InMg₂AgSe₄ (space group Cm), silver vacancy, optimal growth conditions for forming the defect
functional: r2SCAN+rVV10 with HSE06 band edges
ΔE_f(q = 0) with the Fermi energy at the VBM: 0.96 eV
ΔE_f(q = -1) with the Fermi energy at the VBM: 1.08 eV